compound & space group & system & theory & remark & result \\
\hline
InSb (space group F-43m) doped with 4.5×10²⁰ cm⁻³ Al occupying 3.12% of the In sublattice & - & periodic array of neutral dopants, at the undoped r2SCAN+rVV10 lattice, no spin-orbit coupling & TASK on r2SCAN geometries & not checked against measurements & shift of the valence band maximum on doping, referenced to the host atomic cores -0.019 eV; spectral weight retained by the valence band edge 99 %; projection of the VBM state onto Al 0.2 %; doping-induced conduction band edge shift (aligned at the host cores) 0.020 eV; Bloch character retained by the conduction band edge 100 %; Al character of the CBM 1.0 % \\
alpha-Al$_2$O$_3$ & R$\bar{3}$c, #167 & vanadium replacing Al, net spin 1 μB at charge +1 and 2 μB at charge 0 & r2SCAN & such barriers missed their lab check, and real ones can be far lower & activation barrier for capture of a hole at charge 0, Marcus model 0.26 eV \\
O_i near the Al$_2$SiO$_5$/GaN(0001) interface & - & 3.1 Å into the amorphous Al2SiO5 from interface 2, the N face, (000-1), of GaN against Al2SiO5, bonded to 1 Al + 1 O at charge +1, bonded to 1 Al + 1 Si at charge -2 & HISS & one site in one model; a metastable level in HSE06; includes a wider rearrangement of the stack; the defect moves or rebonds away from this site; the same calculation in HSE06 missed its lab check & thermodynamic charge transition level ε(-1/-2) referenced to the GaN valence band maximum 2.16 eV \\
gaseous Hf(CH2Ph)Cl3 & - & name: (benzyl)trichlorohafnium & binary-encounter-Bethe (BEB) theory on G0W0 levels//ωB97X-D3(BJ) & not checked against measurements & electron-impact total ionization cross section (TICS) at 10 eV 0.266 Å²; electron-impact total ionization cross section (TICS) at 12 eV 1.20 Å²; electron-impact total ionization cross section (TICS) at 15 eV 5.14 Å²; electron-impact total ionization cross section (TICS) at 20 eV 12.4 Å²; electron-impact total ionization cross section (TICS) at 30 eV 22.2 Å²; electron-impact total ionization cross section (TICS) at 50 eV 29.7 Å² \\
elementary step CH$_4$* + * → CH$_3$* + H* on Ni$_2$Al$_3$(10$\bar{1}$1) with Al termination & - & - & optB88-vdW//rev-vdW-DF2 & not checked against measurements & ΔE$_{rxn}$ (species adsorbed separately) -0.53 eV \\
polar o-Hf$_{0.5}$Zr$_{0.5}$O$_2$ co-doped with cation-site Sc (3.12%) and anion-site F (1.56%) & - & stress-free, one quasi-random Zr16Hf15ScO63F cell, single domain, axis 1 the long one and 3 along the polarization as counted from fluorite & LDA & not checked against measurements & C$_{44}$ 90 GPa; C$_{55}$ 97 GPa; C$_{66}$ 135 GPa \\
hydroxylated (0001) surface of α-quartz SiO$_2$ with 9.7 geminal Si-OH groups per nm² & - & etch step (*O)SiF3 + HF(g) + MeOH(g) → *OH + CH3OH(g) + SiF4(g) (HF breaking the last Si-O back bond, with MeOH as the proton's relay; once the site has reacted with 1 HF), 1.44 nm² cell & RPBE//r2SCAN+rVV10 & r2SCAN+rVV10 missed its lab check on barriers & forward barrier from the adsorbed state 2.09 eV; energy of the transition state with respect to the infinitely separated reactants 1.33 eV; reverse barrier from the adsorbed products 1.74 eV; overall energy barrier (largest increase from any state to a subsequent one, including desorption) 2.09 eV \\
ZrC & Fm-3m & Pt migration by the vacancy mechanism, on Zr's site, paired with a vacancy of Zr & RPBE on r2SCAN geometries & not checked against measurements; a lower path may be missing; activation energies built on it missed their lab check & activation energy for migration in three dimensions 5.60 eV; highest transition-state energy among the impurity hops, referenced to the ground-state impurity–vacancy complex 4.06 eV \\
reaction Zr(CH3)(Cp)* → Zr(CH3)* + (Cp)* on Al-terminated D023-ZrAl3(110) & - & - & r2SCAN+rVV10//rev-vdW-DF2 & this method puts whole depositions too far uphill & ΔE$_{rxn}$ (species adsorbed separately) 1.65 eV \\
Al8 As7 Sb1 & F$\bar{4}$3m, #216 & Gd replacing Al, an ordered alloy, on the 16e site with 4 As neighbours at a mean 2.48 Å, with the pure elements as reservoirs & r2SCAN with HSE06 band edges & the guest's 4f shell is frozen; not checked against measurements & defect formation energy at mid-gap -0.49 eV; stable charge state q at midgap E$_F$ 0.00 e \\
HfSiO4 & I41/amd & La on Hf's site next to interstitial H, charge 0, C1 symmetry & r2SCAN & - & H-O bond distance at the defect in the 96-site cell with one k-point 0.998 Å; d(H···O) to the closest acceptor faced by the defect H (96-site supercell, 1 k-point) 1.815 Å; total spin moment m$_{spin}$ 0 μ_B \\
a rearranged form of bare monoclinic ZrO2(001), after replacing 5.6 O per nm² by 2 F each & - & 1.07 nm² cell & RPBE//r2SCAN+rVV10 & - & change in vacuum level on surface modification, aligned to the potential in the slab interior 0.78 eV \\
NH$_2$NH adsorbed on the Ir(111) surface with 1.9 preadsorbed EtCp ligands per nm² & - & 1.61 nm² cell & rev-vdW-DF2 & - & adsorbate net charge from Bader charge analysis -0.18 e; ΔΦ (after minus before adsorption) -0.34 eV; top harmonic vibrational frequency of the adsorbed species 3349 cm^-1 \\
an extra Mg atom in amorphous Na2Si2O5 & - & charge +2, mean over cells & r2SCAN & a learned potential made the glass & Bader charge of Mg at the transition state of migration 1.77 e; total spin moment at the transition state (TS) of the hop 0.0 μ_B; distance between Mg and the closest neighboring atom in the activated state of migration 1.92 Å; strain energy of the glass at the transition state of migration 4.92 eV \\
amorphous mixed oxide of indium, gallium and zinc in the atomic proportions 10:1:1 & - & O atom (bonded to 2 In and 1 Zn; 2.71 Å from the defect) at an O vacancy holding one H (charge -1; as H on metal; the missing O was bonded to 3 In and 1 Zn; nearest metals In at 2.1 Å, In at 2.1 Å, Zn at 2.2 Å, In at 2.6 Å and Zn at 3.7 Å) & r2SCAN & such values missed their lab check; a learned potential made the glass; it may ionize in a larger cell; metals trap two of the electrons, and in HSE06 such forms are almost never as stable as charge +1 & C_Q(¹⁷O) 4.18 MHz; asymmetry η$_Q$ of the quadrupole coupling tensor 0.18 \\
Ga1 N1 & - & complex of Si replacing Ga and Mn replacing Ga, charge 0, spin 5/2, about Cs symmetry, nucleus: Ga with 4 N at 1.91 to 1.96 Å, 3.2 Å from the atom with the most spin, mean of 2 alike & HSE06 & the isotropic part lacks core polarization & gallium-69 contact hyperfine constant 7.96 MHz; ⁶⁹Ga anisotropic hyperfine parameter b (A∥ = a + 2b) 0.58 MHz \\
Ta diffusion along the coincidence interface of Mo(001) with TiN(001) & - & matched at 8:9 surface cells, rotated by 45°, TiN strained by -0.7% and -0.7% & PBEsol & the same calculation in r2SCAN missed its lab check; an idealized interface; may depend on the cell's width & E$_m$(Ta_i) along [010], interstitial or interstitialcy 1.87 eV; E$_m$(Ta_i) along [$\bar{1}$00], interstitial or interstitialcy 1.87 eV \\
hydroxylated anatase TiO$_2$(001) at a terminal OH coverage of 4.7 nm⁻² & - & F atom (in F2HOTi; bonded to Ti; accepting an H bond from O; one of 2 alike) of the adsorbed product of the step O-TiF3* + H2O → O-TiF2(OH)* + HF (earlier: TiF4 binds at O-H and loses F as HF), coverage 0.78 per nm² & r2SCAN ΔSCF on r2SCAN+rVV10 geometries & not checked against measurements; the real surface's full reconstruction is left out; the product may have lower forms & F 1s binding energy shift relative to F bonded to Ti in gas-phase TiF$_4$ -2.81 eV; initial-state component of the F 1s binding energy shift with respect to F bound to Ti in gaseous TiF$_4$ -1.20 eV; F 1s core-level shift minus its initial-state part, relative to F bonded to Ti in gas-phase TiF$_4$ -1.61 eV \\
bond scission CH$_3$CH$_2$I(a) → CH$_2$CH$_2$I(a) + H(a) on Mo(110) with an ethylbenzene adlayer of 1.7 molecules/nm² & - & 1.75 nm² cell, PhEt: ethylbenzene & harmonic transition-state theory on rev-vdW-DF2 & this method missed its lab check on clean surfaces' barriers; the layer rearranges into a higher form than its reference, and a lower one may exist; the search may have missed a lower arrangement of the layer; the saddle is mainly another motion than the bond's breaking; may be too fast, as any rise to the separated fragments isn't counted; a reactant or product has no intact minimum; further bonds break past the saddle & log10 k$_{fwd}$ (s⁻¹) at 200 °C 10.3; log10 k$_{fwd}$ (s⁻¹) at 300 °C 10.7; log10 k$_{fwd}$ (s⁻¹) at 400 °C 10.9 \\
bare θ-TaN(0001), ending in Ta & - & ordered monolayer of the amine C6H7N (R-NH2 → RNH2*, R = phenyl) & rev-vdW-DF2 & this kind of calculation missed its lab check; at one density or more, a ring has leant over, and binds through its carbons & packing density with the lowest energy per molecule among 3.36, 3.84 and 4.48 3.36 molecules/nm² \\
antipolar orthorhombic (Pbca) Hf0.5Zr0.5O2 with Al on 12.5% of the cation sites and compensating vacancies on 3.12% of the O sites & - & clamped to the polar phase's (001) plane at +2% biaxial strain, in its own lowest orientation, one quasi-random Hf14Zr14Al4O62 cell & r2SCAN+rVV10 & not checked against measurements & shortest pseudocubic lattice parameter 4.895 Å; intermediate pseudocubic lattice parameter 5.096 Å; longest cell edge in the pseudocubic setting 5.333 Å \\
amorphous InZnO_x (In/Zn = 2/1) & - & O atom (neighbours In at 2.09 Å (which has 6 O), In at 2.19 Å (6 O), In at 2.25 Å (5 O); 2.56 Å from the defect) at interstitial H (charge -1; as H on metal; nearest metals In at 1.8 Å, In at 1.9 Å, Zn at 2.6 Å, In at 3.2 Å and Zn at 3.5 Å) & r2SCAN ΔSCF & not checked against measurements; a learned potential made the glass; usually not the lowest form at this charge; without the cell's charged background, about 0.2 eV higher per unit of positive charge & O 1s core-level binding energy shift relative to the O average in the defect-free film -1.02 eV \\
Al1 In1 P2 & P$\bar{4}$m2, #115 & Na replacing Al & DD-RSH-CAM & - & r$_{min}$(Na–Al), charge state q = +4 2.64 Å; Na off-site displacement, q = +4 2.64 Å; r$_{min}$(Na–Al), charge state q = +2 2.67 Å; Na off-site displacement, q = +2 2.67 Å; r$_{min}$(Na–P), charge state q = 0 2.65 Å; Na off-site displacement, q = 0 0.27 Å \\
reaction Ru(dmbd)(CO)3* → Ru(dmbd)(CO)2* + CO* on Ru(0001) precovered with 7.5 NH per nm² & - & 1.59 nm² cell, dmbd: 2,3-dimethylbutadiene & harmonic transition-state theory on rev-vdW-DF2 & this method missed its lab check on clean surfaces' barriers; the layer has a lower arrangement that the search missed; may be too fast, as any rise to the separated fragments isn't counted & decadic logarithm of the reactive sticking coefficient at 300 °C in the absence of blocking by the layer 0.0 \\
Σ3 (111)[1-10] symmetric tilt grain boundary in fluorite CoSi2 & - & pulled along its normal at 0 K with the lateral lattice held, 30-site bicrystal 3.8 Å across at its narrowest with boundaries 15 Å apart & r2SCAN & not checked against measurements; a lower structure of the boundary may exist; the cell has a further fault beside this boundary; the perfect crystal has a lower magnetic state at its highest stress & Δσ$_{ITS}$ relative to the perfect crystal pulled along the same direction in its primitive cell -27.8 % \\
adsorbate-free Cu(111) & - & one impact of a neutral 25 eV F atom, incident along the normal, on a line that passes 0.71 Å from Cu at the top and 1.90 Å from Cu at the top, slab at 0 K, depths below the host's highest atom, negative above it & r2SCAN molecular dynamics & one trajectory, not a mean & instantaneous slab kinetic energy (t = 23.3 fs) 11.55 eV; instantaneous slab kinetic energy (t = 29.8 fs) 13.33 eV; instantaneous slab kinetic energy (t = 41.6 fs) 10.39 eV; instantaneous slab kinetic energy (t = 53.7 fs) 8.87 eV; instantaneous slab kinetic energy (t = 66.5 fs) 8.12 eV; instantaneous slab kinetic energy (t = 80 fs) 7.29 eV \\
F-covered Ge(111) & - & reaction H(g) + F* → HF(g) (abstraction by a radical) at a surface Ge atom, 1.25 nm² cell & HSE06-D3(BJ)//r2SCAN+rVV10 & not checked against measurements & adsorption energy prior to reaction, negative for binding -0.02 eV; ΔE$_{rxn}$ from the separated reactants to the separated products -1.43 eV; energy of reaction from isolated reactants to adsorbed products, before any product desorbs -1.79 eV; desorption energy E$_{des}$ (gaseous product) 0.36 eV \\
reactant complex of the gas-phase ligand exchange Sn(N(CH3)2)4 + Zn(C2H5)2 → Sn(N(CH3)2)3(C2H5) + Zn(N(CH3)2)(C2H5) & - & singlet & ωB97M-V//ωB97X-D3(BJ) & not checked against measurements & enthalpy change from the free reactants at 298 K -54.9 kJ mol⁻¹ \\
amorphous mixed oxide of indium, gallium and zinc in the atomic proportions 2:1:2 & - & O atom (bonded to 1 In and 2 Zn; 3.91 Å from the defect) at an O vacancy holding one H (charge -1; as H on metal; the missing O was bonded to 1 In, 1 Ga and 1 Zn; nearest metals Ga at 1.5 Å, Zn at 1.9 Å, In at 2.0 Å, Zn at 3.4 Å and Zn at 3.7 Å) & r2SCAN & such values missed their lab check; a learned potential made the glass; it may ionize in a larger cell; metals trap two of the electrons, and in HSE06 such forms are almost never as stable as charge +1 & C_Q(¹⁷O) 3.88 MHz; asymmetry η$_Q$ of the quadrupole coupling tensor 0.69 \\
bare (001) surface of C54-TiSi$_2$ & - & surface Ti atom (bonded to 8 Si, and to Cl of the adsorbate; 0.1 Å above the adsorbate-free surface's top heavy atom; one of 3 alike) beside reacted WCl6 (split into Cl3W (on Si and Ti) and 3 × Cl (on Ti)), coverage 0.64 per nm² & PBEsol ΔSCF on r2SCAN+rVV10 geometries & its lab check passed, but had no case like this; the thin slab distorts; the surface is metastable, as it has a lower form; other products may be lower & titanium 2p3/2 core-electron binding energy shift (ΔCEBE) from the same level in the substrate 0.82 eV \\
*SiH$_3$N(CH$_3$)$_2$ decomposition to *N(CH$_3$)$_2$ + *SiH$_3$ over the Si-terminated (10$\bar{1}$2) facet of TaSi$_2$ already covered by 7.9 Cl adatoms per nm² & - & 1.53 nm² cell & rev-vdW-DF2 & this method missed its lab check on clean surfaces' barriers; the layer has a lower arrangement that the search missed; the surface itself rearranges; the layer rearranges into a higher form than its reference, and a lower one may exist; may include a further rebuilding of the surface & change in transition-state energy from the clean surface, with both energies relative to the gas 1.32 eV \\
N on O's site near the interface of amorphous SiO2 on β-Ga2O3(-201) & - & 3.1 Å into the β-Ga2O3 from interface 1 & TASK & one site in one model; shallow levels aren't counted & stable charge state q for E$_F$ at valence-band maximum of β-Ga$_2$O$_3$ 1 e; stable charge state at E$_F$ = CBM of β-Ga$_2$O$_3$ -1 e \\